Simulation summary

| compound | space group | method | result |
|---|---|---|---|
| triclinic MnFe5P6O24 | P1 | r2SCAN+U | electron effective mass mn* (density of states) 20 m_e; CB effective density of states at 300 K 2.2e+21 per cm³; energy distance to the next-lowest conduction band with the same spin orientation 0.00 eV; energy distance to the bottom of the conduction band of opposite spin 0.05 eV; mh* 16 m_e; m*_DOS,h 5.2 m_e |
| tetragonal AlZn4Cu4 | I4/mmm | r²SCAN | N_3d(EF) of Cu in states/(eV·Cu atom) 0.068; N_3d(EF) of Zn in states/(eV·Zn atom) 0.007; N_3p(EF) of Al in states/(eV·Al atom) 0.41 |
| monoclinic PaPb2Cs3Te6 | C2/m | r2SCAN+rVV10 shifted to the HSE06 gap | calculated absorption edge offset above Eg 0.23 eV; photon energy at which the direct absorption coefficient reaches 10 μm⁻¹ 2.35 eV; direct contribution to the absorption coefficient at 589 nm 0.13 per μm; maximum theoretical PV efficiency for a 0.5-micrometer-thick absorber (direct absorption only) 16.9 % |
| tetragonal Pd2ZrLa | P4/mmm | r²SCAN | N(EF) 0.84 per eV per atom |
| cubic GaRhCoV | F-43m | r²SCAN | 3d-projected electron count per V site in the occupied bands 3.8; occupied V 3d band centre relative to EF -2.32 eV; 3d-projected electron count per Co site in the occupied bands 7.8; occupied Co 3d band centre relative to EF -2.30 eV; 4d-projected electron count per Rh site in the occupied bands 8.3; occupied Rh 4d band centre relative to EF -3.49 eV |
| monoclinic iron(III) tantalate | P2/c | r2SCAN+U | Pugh's ductility index (B/G) 2.36; longitudinal elastic wave velocity (vl) 6.58 km s⁻¹; transverse wave speed cT 3.43 km s⁻¹; Debye sound velocity vD 3.83 km s⁻¹; Debye temp. 514 K; κph,min 1.5 W m⁻¹ K⁻¹ |
| C20H12F6O4 | P-1 | r2SCAN+rVV10 shifted to the HSE06 gap | photon energy at which the direct absorption coefficient reaches 1 μm⁻¹ 3.11 eV; calculated absorption edge offset above Eg 0.02 eV; photon energy at which the direct absorption coefficient reaches 10 μm⁻¹ 3.41 eV; direct contribution to the absorption coefficient at 589 nm 0.00 per μm; maximum theoretical PV efficiency for a 0.5-micrometer-thick absorber (direct absorption only) 3.3 % |
| monoclinic Mo3WVNb | P21/m | r²SCAN | Vzz at the Nb nucleus 1.04 ×10²¹ V/m²; niobium electric field gradient (EFG) asymmetry parameter 0.23; abs(CQ) for Nb 8.05 MHz; highest zero-field quadrupole resonance frequency of the Nb nuclei 1.34 MHz; Vzz at the V nucleus 0.56 ×10²¹ V/m²; vanadium electric field gradient (EFG) asymmetry parameter 0.37 |